DFT results

formula, symmetry, theory, energy of formation [eV/atom]
Au2 Ge2 Pt1 Sn2, "C2/m, monoclinic", r²SCAN, -0.16
Li2Ca2P6O18·8H2O, "P-1, triclinic", r²SCAN, -1.90
Nb5 S8, "C2/m, monoclinic", r2SCAN+rVV10, -1.30
Hf1 K1 O3 Rb1, "C2/c, monoclinic", r²SCAN, -2.70
Al1 Au6 Sr2, "Fm-3m, cubic", r²SCAN, -0.64
Ag1 Cl6 Sc1 Tl2, "I4/m, tetragonal", r2SCAN+rVV10, -1.65
Hf2 Ni1 Si2, "C2/m, monoclinic", r²SCAN, -0.90
Al4 Cu2 Zr3, "C2/m, monoclinic", r²SCAN, -0.48
Cr1 In4 Pd15, "P4/mmm, tetragonal", r²SCAN, -0.41
C16H20S2, "C2221, orthorhombic", r2SCAN+rVV10, -0.05
Cr2 Mo1 O6 Y1, "R3, rhombohedral", r2SCAN+U, -2.61
LiPaNi4, F-43m, r²SCAN, -0.34
Mg3 Y4 Zn1, "P4/mmm, tetragonal", r²SCAN, -0.18
Sc6AgAl3, P21/m, r²SCAN, -0.34
As4 Pd4 Zr3, "Pm, monoclinic", r²SCAN, -0.93
H1 Lu1 O1, "F-43m, cubic", r²SCAN, -2.47